Simulation summary

two-atom system of uncharged Ta and Hg in free space, lowest state found, E(AB) − E(A) − E(B) | scalar-relativistic LDA (remark: not checked against measurements) | interaction energy (0.45 Å apart) 7684.0 eV | interaction energy (0.5 Å apart) 5384.1 eV | interaction energy (0.6 Å apart) 2740.9 eV | interaction energy (0.7 Å apart) 1510.2 eV | interaction energy (0.8 Å apart) 869.5 eV | interaction energy (0.9 Å apart) 517.4 eV
two-atom system of uncharged Hf and Tl in free space, lowest state found, E(AB) − E(A) − E(B) | scalar-relativistic MP2 (remark: not checked against measurements; lacks spin-orbit coupling, which matters here; less sure, as one determinant describes the pair poorly) | interaction energy (1.6 Å apart) 26.77 eV
an isolated pair of neutral Tc and Re atoms, lowest electronic state found, relative to the separate atoms | scalar-relativistic PBE0 (remark: not checked against measurements) | interaction energy (0.35 Å apart) 10731.3 eV | interaction energy (0.4 Å apart) 7347.9 eV | interaction energy (0.45 Å apart) 5116.8 eV | interaction energy (0.5 Å apart) 3603.9 eV | interaction energy (0.6 Å apart) 1923.0 eV | interaction energy (0.7 Å apart) 1098.1 eV
two-atom system of uncharged Re and Tl in free space, lowest state found, E(AB) − E(A) − E(B) | scalar-relativistic MP2 (remark: not checked against measurements; lacks spin-orbit coupling, which matters here) | interaction energy (1.2 Å apart) 145.1 eV | interaction energy (1.3 Å apart) 96.11 eV | interaction energy (1.4 Å apart) 64.25 eV | interaction energy (1.5 Å apart) 43.41 eV | interaction energy (1.6 Å apart) 28.99 eV | interaction energy (1.8 Å apart) 12.55 eV